Calculated properties

Ru(C2H5)Cl(CO)3 adsorbed on RuAl(110) exposing both Al and Ru atoms | rev-vdW-DF2 (remark: a ligand is bound by another atom than usual) | net Bader charge of the adsorbate -2.37 e | adsorption-induced work function change at a coverage of one adsorbate per 1.77 nm² 0.19 eV | ω_max of the adsorbate (harmonic) 3035 cm^-1
AlH3(N(CH3)3) adsorbed on Al-terminated Al3Ta(110) precovered with 7.2 Cl per nm², 1.4 nm² cell | rev-vdW-DF2 (remark: the surface itself rearranges; an adsorbed state may be short-lived; the layer has a lower arrangement that the search missed; may include a further rebuilding of the surface) | net Bader charge of the adsorbate 0.05 e | adsorption-induced work function shift Δφ -1.18 eV | ω_max of the adsorbate (harmonic) 3078 cm^-1
AlH(CH3)2 adsorbed on Al-terminated γ-TiAl(110) precovered with 7.3 Br per nm², 1.37 nm² cell | rev-vdW-DF2 (remark: the surface itself rearranges; the layer has a lower arrangement that the search missed; may include a further rebuilding of the surface) | net Bader charge of the adsorbate -0.04 e | adsorption-induced work function shift Δφ -0.20 eV | ω_max of the adsorbate (harmonic) 3028 cm^-1
CH3CCHC(CH3)O adsorbed on the Al-terminated NiAl(100) surface | rev-vdW-DF2 | net Bader charge of the adsorbate -2.18 e | adsorption-induced work function change at a coverage of one adsorbate per 1.0 nm² -0.39 eV | ω_max of the adsorbate (harmonic) 3038 cm^-1
RuO(chd) adsorbed on Ru(10-15) precovered with 11.8 O per nm², 1.35 nm² cell, chd: 1,3-cyclohexadiene | rev-vdW-DF2 (remark: the layer rearranges into a higher form than its reference, and a lower one may exist; an adsorbed state may be short-lived; the search may have missed a lower arrangement of the layer) | net Bader charge of the adsorbate -0.09 e | adsorption-induced work function shift Δφ -0.96 eV | ω_max of the adsorbate (harmonic) 3119 cm^-1
BF3 adsorbed on GaN(0001), with OH on three in four of the top Ga atoms and H2O on the rest, coverage 0.95 per nm², intact | r2SCAN+rVV10 (remark: the slab has an unscreened polarization field; the surface is metastable, as it has a lower form) | net Bader charge of the adsorbate -0.07 e | adsorption-induced vacuum level shift 0.79 eV
N2 on Mo(110) with 10.7 preadsorbed CO per nm², 1.12 nm² cell | rev-vdW-DF2 (remark: the layer rearranges into a higher form than its reference, and a lower one may exist) | net Bader charge of the adsorbate -1.23 e | adsorption-induced work function shift Δφ -0.02 eV | ω_max of the adsorbate (harmonic) 1195 cm^-1
SiH3SiHSiH3(ads) on Si-terminated t-WSi2(112) (O precoverage = 12.9 nm⁻²), 1.24 nm² cell | rev-vdW-DF2 (remark: the surface itself rearranges; may include a further rebuilding of the surface) | net Bader charge of the adsorbate 0.01 e | adsorption-induced work function shift Δφ -0.36 eV | ω_max of the adsorbate (harmonic) 2182 cm^-1